Formula & Space group & Functional & Optical constant k of the film at 193 nm & n (film, λ = 193 nm) & Thickness needed to block 193 nm light to OD 3 [nm] \\
\hline
zinc-blende Sn$_{0.5}$Ge$_{0.5}$ & - & r2SCAN, with independent particles & 2.26 & 0.71 & 51 \\
CaPtSn & Pnma & r2SCAN, with independent particles & 1.78 & 1.48 & 61 \\